First-principles data

According to r²SCAN+rVV10, parallel-stacked bilayer MgBr2 in the AbC BcA configuration (sites lettered from the bottom, anions in capitals) (remark: not checked against measurements; the conduction edge is a shallow state that may depend on the vacuum's width) has a conduction band minimum relative to the vacuum above (at Γ) of -2.197 eV, a share of the conduction band minimum on layer 1 from the bottom of 50 % and a share of the conduction band minimum on layer 2 from the bottom of 50 %.